Computed values

## loss of one H atom from adsorbed Si₂H₆ to the Mo(321) surface, leaving SiH₃SiH₂* and H*, at an iodine precoverage of 6.3 atoms per nm², surface cell area 1.11 nm²
harmonic transition-state theory on rev-vdW-DF2 results
remark: this method missed its lab check on clean surfaces' barriers; the layer rearranges into a higher form than its reference, and a lower one may exist; an adsorbate has partly split; an adsorbed state may be short-lived; it may split as it lands; the saddle is mainly another motion than the bond's breaking
log₁₀ of the forward rate constant k_f (s⁻¹) at 200 °C: 12.1
log₁₀ of the forward rate constant k_f (s⁻¹) at 300 °C: 12.3
log₁₀ of the forward rate constant k_f (s⁻¹) at 400 °C: 12.4

## the reaction Hf(cyclo[CCHCHCHCH])(NH)Cl* → Hf(cyclo[CCHCHCHCH])Cl* + NH* on Hf/N-terminated HfN(100)
harmonic transition-state theory on RPBE//rev-vdW-DF2 results
log₁₀ of the forward rate constant k_f (s⁻¹) at 200 °C: -9.1
log₁₀ of the forward rate constant k_f (s⁻¹) at 300 °C: -5.3
log₁₀ of the forward rate constant k_f (s⁻¹) at 400 °C: -2.6
log10 of the reverse reaction rate per site in s⁻¹ at unit coverages and 300 °C: 6.3

## HCl* → Cl* + H* on Si-terminated Mo₃Si(110) with 8.9 Cl/nm² preadsorbed, surface cell area 1.35 nm²
harmonic transition-state theory on RPBE//rev-vdW-DF2 results
remark: the layer rearranges into a higher form than its reference, and a lower one may exist
log₁₀ of the forward rate constant k_f (s⁻¹) at 200 °C: -8.9
log₁₀ of the forward rate constant k_f (s⁻¹) at 300 °C: -5.4
log₁₀ of the forward rate constant k_f (s⁻¹) at 400 °C: -2.9
log10 of the reverse reaction rate per site in s⁻¹ at unit coverages and 300 °C: 3.7
base-10 logarithm of the reaction probability per incident gas molecule at 300 °C, if not blocked by the layer: -19.6

## reaction Ti(CH3)2Cp2* → Ti(cyclo[CCHCHCHCH])(CH3)2(Cp)* + H* on Si-terminated C54-TiSi2(111) precovered with 8.8 Si per nm², surface cell area 1.82 nm²
harmonic transition-state theory on RPBE//rev-vdW-DF2 results
remark: a pose with a barely broken bond is lower; an adsorbed state may be short-lived; the search may have missed a lower arrangement of the layer; may be too fast, as any rise to the separated fragments isn't counted; the reactant is unbound in this method, so this means little
log₁₀ of the forward rate constant k_f (s⁻¹) at 200 °C: 0.8
log₁₀ of the forward rate constant k_f (s⁻¹) at 300 °C: 2.8
log₁₀ of the forward rate constant k_f (s⁻¹) at 400 °C: 4.1